{"formula": "lanthanum molybdenum oxide (La2MoO6)", "sg": "P2_1/c", "case": "Nb_Mo, 1-in-4 replacement", "xc": "WC", "net spin moment of the cell [μB]": 0.995, "largest spin moment on one atom [μB]": 0.220}
{"formula": "Ba2Pd6BSb", "sg": "C2/m", "case": "neutral B_i, 30-atom supercell, referenced to the pure elements", "xc": "HSE06", "remark": "doubtful: it includes the strain energy of another functional's geometry", "formation energy [eV]": 0.9}
{"formula": "PdAg intermetallic", "sg": "P-6m2", "case": "neutral Ag_Pd, 36-atom simulation cell, Pd-rich chemical potentials", "xc": "rev-vdW-DF2", "remark": "doubtful: it includes the strain energy of another functional's geometry", "formation energy [eV]": 0.1}
{"formula": "Bi2Ge3O9", "sg": "P6_3/m", "case": "B_Ge, 1-in-6 replacement", "xc": "HSE06", "substitution energy [eV]": 0.4}
{"formula": "MgYNi2Ga2 intermetallic", "sg": "P-3m1", "case": "(11-20) surface, 8.3 Å thin film", "xc": "PBEsol", "work function [eV]": 4.2}
{"formula": "AuCu", "sg": "R-3m", "case": "Pt substituting for Au, 1 in 16", "xc": "r2SCAN+rVV10", "density of states within about 0.4 eV of the Fermi level [states/eV per atom]": 0.291}
{"formula": "In4Te3S", "sg": "Pm", "xc": "r2SCAN", "remark": "doubtful: it relaxed to a cell whose proportions differ from the given one's by over 8%", "hole mass (harmonic mean over directions) [m_e]": 0.762, "shear modulus (Hill average) [GPa]": 15.09, "Young's modulus (Hill average) [GPa]": 36.46, "highest zone-centre vibration of the computed cell [cm⁻¹]": 283.3, "energy of mixing from InS and InTe in the Pnnm structure [meV/atom]": 5.987, "Poisson's ratio (Hill average)": 0.208}
{"formula": "hafnium carbide (Hf4C3)", "sg": "R-3m", "case": "(11-20) surface, 6.5 Å thin film", "xc": "r2SCAN", "mean distance to the nearest neighbour [Å]": 2.145, "distance between the film's outermost nuclei [Å]": 4.786, "shortest distance between two atoms [Å]": 2.096}
{"formula": "BaPtIn2 intermetallic", "sg": "Cmcm", "case": "(0 0 1) surface, 12.0 Å thin film", "xc": "r2SCAN", "density of states within about 0.2 eV of the Fermi level [states/eV per atom]": 0.536}
{"formula": "Li6Sn2SiF18", "sg": "P3", "xc": "optB88-vdW", "remark": "doubtful", "hole mass (harmonic mean over directions) [m_e]": 7.117}
{"formula": "HfZr2Se3Te3", "sg": "Cm", "case": "sheet, 1-layer", "xc": "optB86b-vdW", "work function [eV]": 5.1}
{"formula": "Ge9Si5", "sg": "Imm2", "case": "Al substituting for Ge (site 1 of 9), 1 in 18", "xc": "HSE06", "remark": "doubtful: it includes the strain energy of another functional's geometry", "substitution energy [eV]": 0.7}